Calculated properties

We ran vdW-DF-cx on MgZn3Te4 (P-4m2, no. 115) and found that its volume per atom is 29.6 Å3/atom. We ran r2SCAN+rVV10 on In2Pb3S3Te3 (R3m) and found that its volume per atom is 29.0 Å3/atom. We ran rev-vdW-DF2 on VW2MoSe8 (Imm2, no. 44) and found that its volume per atom is 20.3 Å3/atom. We ran DFT-PBEsol on Sr2HgSn (Pm-3m) and found that its volume per atom is 31.1 Å3/atom. We ran DFT (r2SCAN) on RePdO4 (P21/c, no. 14) and found that its volume per atom is 11.1 Å3/atom. When Sn2H2Cl4 (P21/c) (at 1.5 GPa) is calculated with rVV10, the volume per atom is 22.2 Å3/atom. When ScCu3O6 (Cmmm, no. 65) (-1.5% [010] uniaxial strain) is calculated with DFT (r2SCAN), the volume per atom is 10.2 Å3/atom. We ran MACE-MPA-0 (machine-learned potential) on SrRhO3 (Imma, no. 74) and found that its volume per atom is 12.7 Å3/atom.